Simulation summary

formula, symmetry, system, method, result
Ba6SnNb4O18, R-3m, Sn vacancy, r2SCAN with HSE06 band edges, "zero-phonon line energy E_ZPL for capture of an electron by the defect with charge +1 3.38 eV; lattice reorganization energy λ (e⁻ capture, initial q = +1) 3.25 eV"
Bi12TiO20, I23, Al on Ti's site, r2SCAN with HSE06 band edges, unpaired electron number in the q = +1 state 0.00; unpaired electron number in the q = 0 state 1; unpaired electron number in the q = -1 state 0.00
MgCd3O4, P-43m, Li on Mg's site, HSE06, (+/-) CTL above the VBM 0.66 eV; (+/-) CTL below the CBM 1.16 eV
CsTmCdTe₃(010) surface, Cmcm, half a layer of Cs termination above 2 Te, r2SCAN+rVV10, surface formation energy 0.29 J/m2